{"formula": "ammonium aluminum carbonate hydroxide", "sg": "Pnma", "xc": "r2SCAN+rVV10 and r2SCAN", "electron polaron coupling constant α": 2.51, "polaron binding energy for electrons [meV]": 210, "polaron effective mass m*p (electron) [m₀]": 1.0, "αh": 7.21, "mean polar LO phonon energy [meV]": 82}
{"formula": "Rh2O3(II)-type gallium(III) oxide", "case": "free holes", "xc": "r2SCAN+SOC", "thermoelectric power at 900 K and a carrier density of 1e+18 cm⁻³ [μV/K]": 922, "thermoelectric power at 900 K and a carrier density of 1e+19 cm⁻³ [μV/K]": 724, "thermoelectric power at 900 K and a carrier density of 1e+20 cm⁻³ [μV/K]": 525, "thermoelectric power at 900 K and a carrier density of 1e+21 cm⁻³ [μV/K]": 327}
{"formula": "Rb2KTl3Cl6", "sg": "C2/m", "xc": "r2SCAN+rVV10", "remark": "without LO-TO splitting", "highest-frequency Γ mode without LO–TO splitting [cm-1]": 157}
{"formula": "Sr3TaAs3O", "sg": "Pnma", "xc": "r2SCAN+rVV10", "mean phonon frequency ⟨ω⟩ for Sr atoms [cm-1]": 117, "mean phonon frequency ⟨ω⟩ for Ta atoms [cm-1]": 159, "mean phonon frequency ⟨ω⟩ for As atoms [cm-1]": 151, "mean phonon frequency ⟨ω⟩ for O atoms [cm-1]": 427}
{"formula": "La2NiCoO6", "sg": "R-3", "xc": "r2SCAN+U", "mean on-site interatomic force constant (IFC) for La [N/m]": 167, "mean on-site interatomic force constant (IFC) for Ni [N/m]": 249, "mean on-site interatomic force constant (IFC) for Co [N/m]": 457, "mean on-site interatomic force constant (IFC) for O [N/m]": 156}
{"formula": "CaC6", "sg": "R-3m", "case": "electron carriers", "xc": "r2SCAN+SOC", "remark": "The undoped crystal's own electrons and holes change the coefficient by 10 μV/K or more up to 10²⁰ per cm³ at 300 K, up to 10²¹ at 600 K and up to 10²¹ at 900 K, and the second set's often at heavier doping and lower temperature too. Those values hang on the overlap, and on giving electrons and holes the same relaxation time. r2SCAN can close a real gap. HSE06 gives these bands no gap", "thermoelectric power at 600 K and a carrier density of 1e+18 cm⁻³ [μV/K]": -3, "thermoelectric power at 600 K and a carrier density of 1e+19 cm⁻³ [μV/K]": -3, "thermoelectric power at 600 K and a carrier density of 1e+20 cm⁻³ [μV/K]": -3, "thermoelectric power at 600 K and a carrier density of 1e+21 cm⁻³ [μV/K]": -3}
{"formula": "aluminium phosphate", "sg": "P21", "xc": "r2SCAN", "ω_max [cm-1]": 1282, "maximum longitudinal phonon frequency at the Gamma point [cm-1]": 1282}
{"formula": "CrTiVSe4", "sg": "Cm", "case": "for T = 300 K", "xc": "r2SCAN", "frequency at 50% cumulative lattice thermal conductivity for 100 nm grains [cm-1]": 73, "frequency at 90% cumulative lattice thermal conductivity for 100 nm grains [cm-1]": 145}
{"formula": "SmPd2Ga2", "sg": "I4/mmm", "xc": "r2SCAN", "maximum phonon energy [meV]": 29}
{"formula": "orthoferrite SmFeO3", "case": "for T = 300 K", "xc": "r2SCAN+U", "frequency at 50% cumulative lattice thermal conductivity for 100 nm grains [cm-1]": 76, "frequency at 90% cumulative lattice thermal conductivity for 100 nm grains [cm-1]": 284}
{"formula": "Sr2GaGeP", "sg": "P21/m", "xc": "r2SCAN+SOC", "remark": "The undoped crystal's own electrons and holes change the coefficient by 10 μV/K or more up to 10¹⁸ per cm³ at 300 K, up to 10¹⁹ at 600 K and up to 10²⁰ at 900 K, and the second set's often at heavier doping and lower temperature too. Those values hang on the gap, and on giving electrons and holes the same relaxation time. r2SCAN usually makes a gap too narrow. HSE06 gives these bands a gap of 0.39 eV", "Seebeck coefficient at zero doping and 300 K with 1/τ(E) ∝ DOS(E) [μV/K]": 259, "Seebeck coefficient at zero doping and 600 K with 1/τ(E) ∝ DOS(E) [μV/K]": 158, "Seebeck coefficient at zero doping and 900 K with 1/τ(E) ∝ DOS(E) [μV/K]": 120}
{"formula": "Ba2As6O11", "sg": "P1", "xc": "r2SCAN", "remark": "signs depend on the cell's orientation", "ionic contribution to the Pockels coefficient r23 [pm/V]": -3.19, "ionic contribution to the Pockels coefficient r22 [pm/V]": -2.64, "ionic contribution to the Pockels coefficient r42 [pm/V]": -2.05, "ionic contribution to the Pockels coefficient r12 [pm/V]": -2.32, "ionic contribution to the Pockels coefficient r32 [pm/V]": -2.07, "ionic contribution to the Pockels coefficient r43 [pm/V]": -2.04}
{"formula": "Sr3W2O9", "sg": "C2/c", "case": "at 300 K", "xc": "r2SCAN", "median mean free path of heat-carrying phonons [nm]": 2.2, "v_median of heat-carrying phonons [km/s]": 2.1, "thermal-conductivity-weighted median phonon lifetime [ps]": 1.6}
{"formula": "GaRhS3", "sg": "Pnma", "case": "for T = 300 K", "xc": "r2SCAN", "κL,a [W/m·K]": 9.8, "κL,b [W/m·K]": 45, "lattice part of the thermal conductivity along c [W/m·K]": 11}
{"formula": "lithium orthotantalate", "sg": "P2/c", "case": "for T = 300 K", "xc": "r2SCAN", "grain-interior phonon thermal conductivity parallel to a at 100 nm grain size [W/m·K]": 2.6, "intragrain lattice thermal conductivity along b for a grain size of 100 nm [W/m·K]": 2.2, "lattice thermal conductivity κL of an individual 100 nm crystallite along the c axis [W/m·K]": 3.2}
{"formula": "CaMnSn", "sg": "P4/nmm", "case": "for T = 300 K", "xc": "r2SCAN", "third-order force as a percentage of the second-order force for classical thermal displacements": 19, "percent of heat-carrying phonon scattering due to four-phonon processes": 7, "coherence contribution to lattice thermal conductivity in percent": 2}
{"formula": "zinc tin arsenide", "sg": "P-4m2", "case": "electron carriers", "xc": "r2SCAN+SOC", "remark": "The undoped crystal's own electrons and holes change the coefficient by 10 μV/K or more up to 10¹⁸ per cm³ at 600 K and up to 10¹⁹ at 900 K, and the second set's often at heavier doping and lower temperature too. Those values hang on the gap, and on giving electrons and holes the same relaxation time. r2SCAN usually makes a gap too narrow. HSE06 gives these bands a gap of 0.42 eV", "maximum S²σ/τ at 300 K [×10¹⁰ W/(m K² s)]": 3.3, "maximum S²σ/τ at 600 K [×10¹⁰ W/(m K² s)]": 11, "maximum S²σ/τ at 900 K [×10¹⁰ W/(m K² s)]": 22}
{"formula": "NH4Fe(HCO2)Cl2", "sg": "C2/c", "xc": "r2SCAN+U+rVV10 and HSE06", "remark": "has imaginary modes", "total (electronic + ionic) dielectric constant": 5.8}
{"formula": "tetragonal BaCu2S2", "xc": "r2SCAN", "rms vibrational amplitude of barium along a single axis at T = 0 K [angstrom]": 0.042, "rms vibrational amplitude of copper along a single axis at T = 0 K [angstrom]": 0.056, "rms vibrational amplitude of sulfur along a single axis at T = 0 K [angstrom]": 0.052}
{"formula": "BaAsSe2", "sg": "C2", "case": "free holes", "xc": "r2SCAN+SOC", "thermoelectric power at 600 K and a carrier density of 1e+18 cm⁻³ [μV/K]": 724, "thermoelectric power at 600 K and a carrier density of 1e+19 cm⁻³ [μV/K]": 526, "thermoelectric power at 600 K and a carrier density of 1e+20 cm⁻³ [μV/K]": 332, "thermoelectric power at 600 K and a carrier density of 1e+21 cm⁻³ [μV/K]": 148}
{"formula": "Hf2TiNi2Pd2As4", "sg": "Pm", "xc": "HSE06+SOC", "300 K thermoelectric power (TEP) without doping [μV/K]": 0, "600 K thermoelectric power (TEP) without doping [μV/K]": 1, "900 K thermoelectric power (TEP) without doping [μV/K]": -3}
{"formula": "FeInTeO6", "sg": "P42nm", "xc": "r2SCAN+U and HSE06", "remark": "signs depend on the cell's orientation", "e15 coefficient [C m⁻²]": -0.16, "e31 coefficient [C m⁻²]": -0.02, "e33 coefficient [C m⁻²]": 0.04}
{"formula": "CaMgSe2", "sg": "R-3m", "xc": "r2SCAN", "remark": "without LO-TO splitting", "highest-frequency Γ mode without LO–TO splitting [cm-1]": 289}
{"formula": "half-Heusler DyPdBi", "case": "for T = 300 K", "xc": "r2SCAN", "ω at 50% κph accumulation [cm-1]": 54, "ω at 90% κph accumulation [cm-1]": 109}